First-principles data

Ti4Os5Ge (space group R-3m), (11-20) surface
functional: r2SCAN
work function Φ: 4.7 eV

Zr2Si (space group I4/mcm), (101) surface
functional: r2SCAN
work function Φ: 3.3 eV